Calculated properties

| Formula | Space group | System | Method | Remark | Result |
|---|---|---|---|---|---|
| hydroxylated monoclinic HfO2(-111), with 2.3 terminal OH and 2.3 bridging OH per nm² | - | intact adsorbed NF3, coverage 0.76 per nm² | r2SCAN on r2SCAN+rVV10 geometries | at best metastable, as a reacted form is lower | adsorption-induced vacuum level shift ΔE_vac (relative to the surface without adsorbate) -0.10 eV |
| amorphous SiO₂ with 4.1×10¹⁴ OH/cm² | - | reaction O-H* + SiH3Cl → O-SiH2Cl* + H2, lateral cell area 1.45 nm², under 10 Pa of gas | transition-state theory on r2SCAN+rVV10 | this method missed its lab check on sticking probabilities; one patch of a glass that a learned potential made; the slab has a lower form; with estimated vibrations | log10 of the net rate per site in s⁻¹ at 150 °C, ignoring competing reactions -7.4; log10 of the net rate per site in s⁻¹ at 250 °C, ignoring competing reactions -5.9; log10 of the net rate per site in s⁻¹ at 350 °C, ignoring competing reactions -4.8; log10 of the net rate per site in s⁻¹ at 450 °C, ignoring competing reactions -4.0 |
| the gas-phase dissociative electron attachment e⁻ + SiH2(NMe2)2 → SiH(NMe2)2⁻ + H | - | - | r2SCAN-D4//ωB97X-D3(BJ) | not checked against measurements | thermodynamic threshold energy at 0 K 2.82 eV |
| gas-phase dissociative electron attachment e⁻ + GeH(OMe)2 → GeH(OMe) + OCH3⁻ | - | - | ωB97M-V//ωB97X-D3(BJ) | not checked against measurements | thermodynamic threshold energy at 0 K 0.57 eV |
| H/Ir(111) with 23.6 H atoms nm⁻² adsorbed on the originally clean surface | - | lateral cell area of 0.76 nm² | r2SCAN+rVV10 | from a provisional projection | initial-state average ICOHP of the back bonds to Ir left unbroken, for surface Ir that gains 2 added H neighbours -1.53 eV; mean ICOHP per intact Ir–Ir back bond in the modified surface, surface Ir carrying 2 added H -1.39 eV |
| polar o-HfO₂ with 6.25% of the cations replaced by Si | - | (001) layer, -3% biaxial strain, one quasi-random Hf₃₀Si₂O₆₄ structure, lowest polarization-inversion path found with no constraint on the path, 32 formula units | DFT-PBEsol | not checked against measurements | polarization switching barrier 24.4 meV per formula unit |
| two-atom system of uncharged Si and Ba in free space | - | ΔE = E_pair − ΣE_atom, lowest electronic state identified | scalar-relativistic LDA | not checked against measurements | interaction energy at a separation of 1.2 Å 71.37 eV; interaction energy at a separation of 1.3 Å 48.27 eV; interaction energy at a separation of 1.4 Å 32.05 eV; interaction energy at a separation of 1.5 Å 20.88 eV; interaction energy at a separation of 1.6 Å 13.27 eV; interaction energy at a separation of 1.8 Å 4.649 eV |
| tetragonal (P42/nmc) ZrO2 with Sc on 6.25% of the cation sites, compensating vacancies on 1.56% of the O sites and uncompensated vacancies on 3.12% of the O sites | - | stress-free, one quasi-random Zr30Sc2O61 cell | r2SCAN+rVV10 | - | mean net Bader charge of Sc 2.12 e; mean net Bader charge of Zr 2.62 e; mean net Bader charge of O -1.36 e |
| Co(cyclo[CCHCHCHCH])(CO)2 adsorbed on Si-terminated CoSi2(111) precovered with 1.3 Co(Cp) per nm² | - | simulation cell of 1.49 nm² in the surface plane | optB88-vdW//rev-vdW-DF2 | the same calculation in rev-vdW-DF2 missed its lab check on clean surfaces | energy of formation from Co(s), CH₄(g), H₂O(g) and H₂(g) 8.46 eV |
| 3C-SiC | - | substitutional phosphorus impurity at the carbon site, charge state +1, free-carrier scattering neglected, defect concentration 1 × 10²⁰ cm⁻³ | HSE06 (partly with r2SCAN force constants) + T-matrix and Boltzmann transport | the same calculation in r2SCAN missed its lab check on dopants that give free carriers; the defect's scattering is probably a little low; may not be converged in the phonon mesh | κL (300 K, defect IFC perturbation only) 398 W m-1 K-1 |
| gas-phase GeF(OH)₂ fragmenting into Ge(OH)₂ and atomic fluorine | - | - | r2SCAN-D4//ωB97X-D3(BJ) | not checked against measurements | bond dissociation energy at 0 K 3.30 eV |
| SiCl₄ on a clean silicon (100) surface, p(2×2) reconstruction with asymmetric (buckled) dimers | - | not dissociated, surface concentration 0.85E14 cm-2 | RPA@PBEsol//r2SCAN+rVV10 | not checked against measurements; at best metastable, as a reacted form is lower in r2SCAN+rVV10 | ΔE_ads (negative means binding) -0.33 eV |
| gaseous AlCl2(NMe3)⁺ | - | singlet, cation of: dichloro(trimethylamine)aluminium | ωB97X-D3(BJ) | - | zero-point energy correction 3.491 eV |
| N₂H₄* → NH₂NH* + H* on Rh(111) precovered with 4.0 Cl/nm² | - | simulation cell of 1.01 nm² in the surface plane | harmonic transition-state theory on r2SCAN+rVV10//rev-vdW-DF2 | the same calculation in rev-vdW-DF2 missed its lab check on clean surfaces' barriers; the slab's lower magnetic state isn't used | lg(k_fwd/s⁻¹) at 200 °C 3.7; lg(k_fwd/s⁻¹) at 300 °C 5.4; lg(k_fwd/s⁻¹) at 400 °C 6.5; log10 kb (s⁻¹ per site, unit coverages) at 300 °C 4.7 |
| amorphous TiO₂ with 4.1×10¹⁴ OH/cm² | - | reaction O-H* + TiCl4 → O-TiCl3* + HCl at a full inhibitor layer of bis(dimethylamino)dimethylsilane (bound by SiMe2(NMe2)2 + H* → SiC4H12N* + C2H7N; 2.0 per nm²), less one molecule per cell,, lateral cell area 1.46 nm², under 10 Pa of gas | transition-state theory on rev-vdW-DF2//r2SCAN+rVV10 | not checked against measurements; one patch of a glass that a learned potential made; with estimated vibrations | log10 of the net rate per site in s⁻¹ at 150 °C, ignoring competing reactions 3.7; log10 of the net rate per site in s⁻¹ at 250 °C, ignoring competing reactions 3.1; log10 of the net rate per site in s⁻¹ at 350 °C, ignoring competing reactions 2.6 |
| bare ruthenium(0001) | - | Hf(NO3)4 adsorbed on a full inhibitor layer of acetylacetone (enol) (bound by Hacac → C5H7O2* + ½ H2; 2.5 per nm²), lateral cell area: 1.57 nm² | transition-state theory on optB88-vdW//r2SCAN+rVV10 | not checked against measurements; it binds more strongly between the inhibitors; the adsorbed precursor is ionized, so this holds only at about one per cell; with estimated vibrations | kB T² d ln k_des/dT for molecular desorption at 250 °C 1.08 eV; lg(k_des/s⁻¹), molecular desorption, T = 150 °C 4.8; lg(k_des/s⁻¹), molecular desorption, T = 250 °C 7.2; lg(k_des/s⁻¹), molecular desorption, T = 350 °C 8.9 |
| (0001) surface of β-Si₃N₄ with 6.0 OH and 6.0 NH groups per square nanometre | - | (ethylcyclopentadienyl)(pyrrolyl)ruthenium adsorbed, lateral cell area: 1.50 nm² | transition-state theory on rev-vdW-DF2//r2SCAN+rVV10 | not checked against measurements; the slab has a lower form | kB T² d ln k_des/dT for molecular desorption at 250 °C 0.88 eV; lg(k_des/s⁻¹), molecular desorption, T = 150 °C 7.8; lg(k_des/s⁻¹), molecular desorption, T = 250 °C 9.8; lg(k_des/s⁻¹), molecular desorption, T = 350 °C 11.1; lg(k_des/s⁻¹), molecular desorption, T = 450 °C 12.1 |
| the aqueous cleavage of the Ge-N bond of Ge(OH)3-NHGe(OH)3 (a cluster model of the oxidised surface of a nitride of Ge) by HF2⁻ | - | 3 further explicit waters, etchant at 1 mol/L, associative path | LC-ωPBE-D3(BJ)/SMD//B3LYP-D4 | this method missed its lab check; in ωB97M-V/SMD it lies below a neighboring minimum, so is no barrier from that side | Gibbs energy of activation Δ‡G for TS1 measured from the isolated reactants (formation of the Ge-F bond, 25 °C) 26.8 kJ mol⁻¹ |
| cristobalite-like GeSe₂ | I-42d | substitutional silicon impurity at the germanium site | r2SCAN+rVV10 | this charge state isn't settled | Bader charge of the Si atom in charge state -2 2.22 e |
| C | Fd-3m | recoiling C atom, single 32.6 eV recoil event, 4 C nearest neighbours, 184-atom supercell at 0 K, initial velocity ~3° from [-1-1-1] and 69° from the vector to one of those neighbours, aimed to miss the C atom 4.6 Å ahead by 0.2 Å | DFT-r2SCAN | not checked against measurements; run without spin, though a magnetic state lies lower | E_stored (relaxed defect configuration) 18.31 eV |
| breaking of the Ge-O bond in a cluster model of GeO₂, Ge(OH)F₂-OGe(OH)₃, by HF with H₃O⁺ participation in the aqueous phase | - | reactants plus 3 explicit H2O, preformed etchant complex conc. 1 M, associative mechanism | PBE0-D3(BJ)/SMD//B3LYP-D4 | this method missed its lab check | Gibbs free energy of the reactant complex relative to the separated reactants at 25 °C 20.5 kJ mol⁻¹; free-energy difference at 25 °C (first intermediate, an adduct, minus separated reactants) -5.2 kJ mol⁻¹; ΔG of TS2 vs. separated reactants (Ge–O formation, 25 °C) 22.6 kJ mol⁻¹; free energy of intermediate 2 (an adduct) with respect to the isolated reactants at 25 °C -0.6 kJ mol⁻¹; Gibbs free energy of the third intermediate (adduct) relative to the separated reactants at 25 °C -5.4 kJ mol⁻¹; free-energy change at 25 °C on going from the separated reactants to the fourth transition state (in which Ge–O breaks and H is transferred) 18.8 kJ mol⁻¹ |
| OSG network (SiCOH) of composition Si₂₇C₁₈O₄₅H₅₄ with 1.5 silicon atoms per CH3 group | - | reaction Si-CH3 + HBr → Si-Br + CH4 of one molecule with one Si-CH3 bond, one typical bond, r = 1.85 Å, θ(Si–C–X) = 108°/112°/113°, nearest neighbors of attacked Si: 3 O and 1 C, of leaving C: 3 H and 1 Si | r2SCAN+rVV10 | the glass is a bond-switching model | zero-point energy correction to the pre-reaction complex energy (relative to the free gas and the empty glass) 0.06 eV; ZPE correction to the reaction energy (relative to the free gas and the empty glass, by-product removed to the gas phase) 0.08 eV |
| LiNi₂P₂ | I4/mmm | at the r2SCAN equilibrium geometry | HSE06 + Boltzmann transport with a constant mean free path | the same calculation in r2SCAN missed its lab check; a component's sign depends on the scattering that is assumed | 295 K ordinary Hall coeff. (low field, B along a, − for electrons, + for holes) -1.89 ×10⁻¹⁰ m³/C; ordinary weak-field Hall coefficient at 295 K with the field along the c axis (negative for electron-like carriers) 0.587 ×10⁻¹⁰ m³/C; ordinary ⟨RH⟩ (295 K, B → 0, orientation average) -1.06 ×10⁻¹⁰ m³/C |
| amorphous ternary oxide containing indium and zinc in a mole ratio of 1 to 2 | - | Zn atom (bonded to 4 O at 1.90 to 1.98 Å), no defects, quench #2 | LAK on r2SCAN geometries | such values missed their lab check; a learned potential made the glass | C_Q (e²qQ/h) of ⁶⁷Zn 18.1 MHz |
| Mo(110) with adsorbed Mo(CH₂CHCHCH₂)(CH₂CHCHCH) | - | - | optB88-vdW//rev-vdW-DF2 | the same calculation in rev-vdW-DF2 missed its lab check | formation energy referenced to solid Mo and gas-phase CH₄ and H₂ 5.42 eV |
| tetragonal (P42/nmc) HfO2 with Y on 12.5% of the cation sites, Ce on 6.25% of the cation sites and compensating vacancies on 3.12% of the O sites | - | stress-free, one quasi-random Hf26Y4Ce2O62 cell | DFT-PBEsol | not checked against measurements; the tetragonal cell is distorted, and is tetragonal only on average | calculated energy band gap (counting any defect levels) 1.90 eV |
| F on O's site in amorphous In-Zn oxide (In:Zn = 5:1) | - | mean over sites, Fermi level at the conduction band minimum, against ½F2 and ½O2 | DD-PBE0 | a learned potential made the glass; not checked against measurements; some sites trap no further electrons | E_f (q = +1) -1.40 eV |
| nitrided SiO₂/Si(001) | - | Si dangling bond (backed by three Si, a model of the Pb1 centre) with added F near the interface, Si side of interface 2, d = 0.6 Å | DFT-r2SCAN | one site in one model; shallow levels aren't counted; a lower structure may be missing | defect charge stable across the Si bandgap 0.00 e |
| elementary step Al(CH₃)BrCl* → Al(CH₃)Br* + Cl* on the Al-terminated (110) surface of γ-TiAl | - | - | harmonic transition-state theory on RPBE//rev-vdW-DF2 | - | lg(k_fwd/s⁻¹) at 200 °C 10.5; lg(k_fwd/s⁻¹) at 300 °C 10.9; lg(k_fwd/s⁻¹) at 400 °C 11.2; log10 kb (s⁻¹ per site, unit coverages) at 300 °C 11.7; log₁₀ of the surface reaction probability per collision from the gas phase at 300 °C 0.0 |
| beta-Ga₂O₃ | - | substitutional tin impurity at the gallium site, charge +1, on the Ga site with 6 O at 1.94 to 2.07 Å, atom: O with 2 Ga at 1.86 to 1.98 Å and 1 Sn at 2.03 Å, 2.0 Å from the defect | HSE06 ΔSCF on r2SCAN geometries | such values missed their lab check | oxygen 1s core-electron binding energy minus its value at the same site in the defect-free lattice 0.76 eV; O 1s XPS chemical shift vs. the mean of all oxygen sites in the defect-free crystal 0.53 eV |
| the gas-phase dissociative electron attachment e⁻ + BH(NH2)2 → BH(NH2)⁻ + NH2 | - | - | CCSD(T)//ωB97X-D3(BJ) | not checked against measurements | thermodynamic threshold energy at 0 K 5.55 eV |
| the gas-phase reaction TiCl4 + H2S → TiCl3(SH) + HCl | - | - | transition-state theory on ωB97M-V//PBE0-D3(BJ) | not checked against measurements; the barrier from the reactants' complex may be much higher | log10(k′/s⁻¹), with k′ the pseudo-first-order rate constant at 100 Pa co-reactant and 200 °C -7.2; log10(k′/s⁻¹), with k′ the pseudo-first-order rate constant at 100 Pa co-reactant and 300 °C -5.3; log10(k′/s⁻¹), with k′ the pseudo-first-order rate constant at 100 Pa co-reactant and 400 °C -4.0 |